First-principles data

When cubic Ca2Sn (Fm-3m) is calculated with DFT (r2SCAN), the formation energy from the elements is -0.76 eV/atom.
When NaMnCl4 (No. 14) is calculated with r2SCAN+U, the largest atom-resolved magnetic moment is 3.79 μ_B, the spontaneous magnetization is 0.33 T and the lowest energy among non-FM spin configurations, referenced to FM is 2 meV per magnetic atom.